Crystal; System; Method; Hf(central)–O(leaving) Wiberg index; IAO partial charge of the central Hf [e]; IAO atomic charge on the departing O atom [e]; Wiberg bond index (WBI) for the incipient Hf–O bond
the first transition state in the aqueous cleavage of the Hf-O bond of Hf(OSiH3)2(OH)-OSiH3 (a cluster model of a silicate of Hf) by H2O2 (keeping its O-O bond); "3 further explicit waters, etchant at 1 mol/L, a path on which the metal first binds the new group; at this point: Hf-O forms and H transfer"; ωB97M-V/SMD//B3LYP-D4; 0.64; 1.70; -0.97; 0.28